First-principles data

| formula | symmetry | case | functional | remark | result |
|---|---|---|---|---|---|
| CaIn₂ | P6₃/mmc, no. 194 | (112̄0) surface plane, thickness t = 9.7 Å | LDA | doubtful | electronic density of states near the Fermi level (within about 0.2 eV) 0.592 states/eV per atom |
| bridgmanite (MgSiO₃) | - | (100) surface plane, thickness t = 4.9 Å | PBE | doubtful: it includes the strain energy of another functional's geometry | surface energy 1.12 J/m2 |
| Ge₃C | P2/m, no. 10 | substitutional phosphorus impurity at the carbon site (PC), doped with 25% phosphorus | PBE | - | electronic density of states near the Fermi level (within about 0.4 eV) 0.224 states/eV per atom |
| As2S3 | C2/m | Si substituting for As (6-fold site), 1 in 12 | r2SCAN+D3(BJ)-ATM | doubtful: it includes the strain energy of another functional's geometry | substitution energy E_sub -0.75 eV |